We ran PBE0-D3(BJ)//ωB97X-D3(BJ) on gaseous RuFCl2 (name: dichlorofluororuthenium) (remark: not checked against measurements) and found that its ionisation energy (vertical) is 9.89 eV, its vertical electron affinity is 2.74 eV, its adiabatic electron affinity is 3.33 eV and its first VDE of the corresponding monoanion is 3.99 eV.
When a Ga atom (with a share of the trapped electrons; neighbours O at 1.85, 1.93 and 1.94 Å; nearest metal In at 2.71 Å; 1.51 Å from the defect) at an O vacancy (charge 0; the missing O was bonded to 1 In and 2 Ga; nearest metals Ga at 1.5 Å, In at 1.9 Å, Ga at 2.4 Å, Ga at 2.7 Å and Ga at 3.5 Å) in amorphous ternary oxide containing indium and gallium in a mole ratio of 3 to 1 is calculated with LAK on r2SCAN geometries (remark: such values missed their lab check; a learned potential made the glass), the C_Q(⁷¹Ga) is 19.6 MHz and the EFG tensor asymmetry is 0.49.
When the gas-phase reaction Si(OMe)4 + NH3 → Si(NH2)(OMe)3 + MeOH is calculated with PBE0-D3(BJ), the transition-state imaginary wavenumber (magnitude) is 1087 1/cm, the N-H distance of the breaking bond at the TS is 1.257 Å, the Si-O distance of the breaking bond at the TS is 1.976 Å, the r‡(O···H), forming is 1.215 Å and the r‡(Si···N), forming is 1.853 Å.
We ran detailed balance with unit sticking on rev-vdW-DF2 on SiH₃I on Si-terminated CoSi₂(111) (remark: this method missed its lab check on binding energies) and found that its base-10 logarithm of the desorption rate constant in s⁻¹ at 200 °C is 11.9, its base-10 logarithm of the desorption rate constant in s⁻¹ at 300 °C is 12.4 and its base-10 logarithm of the desorption rate constant in s⁻¹ at 400 °C is 12.8.